Computed values

Within optB88-vdW, the (110) face of TiSiGe [F222] (4.2 Å thick layer) (remark: doubtful) is found to have a density of electronic states g(E) within roughly 0.2 eV on either side of the Fermi level of 0.396 states/eV per atom.
Within vdW-DF-cx, the (001) face of ZrTa2C3 (zirconium tantalum carbide) [Immm] (9.6 Å thick layer) is found to have a density of electronic states g(E) within roughly 0.2 eV on either side of the Fermi level of 0.373 states/eV per atom.
A 2D form of ordered In0.5Ga0.5O [P3m1] (2-layer stack) was studied in LDA, where its density of electronic states g(E) within roughly 0.2 eV on either side of the Fermi level equals 0.125 states/eV per atom.
Within LDA, a (100) film of GaSb (about 11 Å thick, with Bi for the outermost Sb) is found to have a density of electronic states g(E) within roughly 0.2 eV on either side of the Fermi level of 0.338 states/eV per atom.
A 2D form of VSe2 (vanadium selenide) [P-3m1] (2-layer stack) was studied in vdW-DF-cx, where its density of electronic states g(E) within roughly 0.2 eV on either side of the Fermi level equals 0.774 states/eV per atom and its largest on-site spin moment equals 0.000 μB.
Within GGA-PBEsol, the (11-20) face of intermetallic PdNiIn3 [P3m1] (4.4 Å thick layer) is found to have a density of electronic states g(E) within roughly 0.2 eV on either side of the Fermi level of 0.518 states/eV per atom.
Within r²SCAN, the (101) face of CuO (copper oxide) [P4_2/mmc] (7.7 Å thick layer) is found to have a density of electronic states g(E) within roughly 0.2 eV on either side of the Fermi level of 0.693 states/eV per atom.
TaVC2 (tantalum vanadium carbide) [P4/mmm] was studied in PW91, where its density of electronic states g(E) within roughly 0.2 eV on either side of the Fermi level equals 0.497 states/eV per atom and its Fermi velocity averaged over the Fermi surface equals 5.232 10⁵ m/s.